At the r2SCAN+rVV10 level, Rb2OsF6 (P-3m1) shows a largest local magnetic moment (spin contribution) of 1.192 μB.
According to HSE06, the (100) surface of ScAuAg (P4/nmm) (8.8 Å film) has a workfunction of 3.88 eV.
According to WC, the (001) surface of Ti3Nb2 (I4/mmm) (14.5 Å film) (remark: doubtful: it includes the strain energy of another functional's geometry) has a surface energy of 1.80 J m-2.
According to r2SCAN+SOC, the point defect Cd_Au in Au2Cu13 (P-1) (1 in 4) has a density of states N(E) averaged over approximately E_F ± 0.4 eV of 0.287 states/eV per atom.
According to r2SCAN+rVV10, the point defect Pt_Mo in molybdenite (MoS2) (P63/mmc) (1 in 8) has a substitution energy of 4.70 eV.
At the r2SCAN level, the point defect Nb_Zn in ZnSe (1 in 16) shows an a-axis lattice constant of 5.698 Å, a mean dopant-site bond length (CN = 4) of 2.583 Å and a ΔV_atom/V_atom of 1.737 %.
According to PBEsol, the (100) surface of Rb4KI5 (I4/mmm) (10.2 Å film) has a calculated E_gap of 3.48 eV.
At the r2SCAN level, the (010) surface of Cd2HgS3 (Cmc21) (7.2 Å film) shows a conduction band minimum below the vacuum level of 4.41 eV.
According to r2SCAN, Fe3Co2Pt4Ni (Pmm2) has an atomic volume of 13.2 Å3/atom.
According to HSE06, Si3Ge2C (Cmc21) has a calculated E_gap of 1.48 eV.
According to r2SCAN, the neutral point defect Zn_Te in ordered ZnSe0.75Te0.25 (Amm2) (32-atom cell) has a mean radial shift ⟨Δr⟩ of the defect's first neighbours (negative if inward) of -0.072 Å and a largest displacement of a host atom of 0.106 Å.
At the PBEsol level, the neutral point defect V_Al (site 3 of 3) in Zr2NiAl8 (P4/mmm) (44-atom cell) shows a density of states N(E) averaged over approximately E_F ± 0.4 eV of 0.375 states/eV per atom.
According to DD-RSH-CAM, PbGeGa2F10 (C2) has a calculated E_gap of 7.40 eV.
According to LDA, a (100) surface slab of AuIn8Bi2 (about 8 Å thick (on the ordered crystal's own axes), with Sn for the outermost In) has a workfunction of 4.26 eV.
According to HSE06, Lu4Sn3GeO14 (R-3m) has a strong optical absorption onset E_onset at 10 μm⁻¹ of 6.037 eV, a reflectance (589 nm) of 10.46 %, a refractive index at 589 nm of 1.956, a k (589 nm) of 0.000, a refractive index at 193 nm of 2.424 and a k (193 nm) of 0.244.
According to rVV10, the (110) surface of Zr4CN3 (P4/mmm) (11.5 Å film) (remark: doubtful: it includes the strain energy of another functional's geometry) has a surface energy of 1.72 J m-2.